1. Sr9Sb3N2 [P-3m1]: r2SCAN+rVV10 absorption of a small sphere in water (400 to 700 nm) 6.0 μm²/μm³, absorption of a small sphere in water (700 to 1350 nm) 10 μm²/μm³
2. Sc2CuGa2 [P4/mbm]: r2SCAN meta-GGA mean Bader charge (Sc) 1.48 e, mean Bader charge (Cu) -0.74 e, mean Bader charge (Ga) -1.10 e
3. KAuIn3 [No. 107]: r2SCAN meta-GGA electrons per atom (filled shells, K 3p) 6.0, band centre from the Fermi level (filled shells, K 3p) -14.69 eV, electrons per atom (filled shells, Au 5d) 9.6, band centre from the Fermi level (filled shells, Au 5d) -4.70 eV, electrons per atom (filled shells, In 5s) 1.3, band centre from the Fermi level (filled shells, In 5s) -5.24 eV
4. Ti3Cu4In [No. 123]: r2SCAN meta-GGA absorption of a small sphere in water (400 to 700 nm) 18 μm²/μm³, absorption of a small sphere in water (700 to 1350 nm) 6.2 μm²/μm³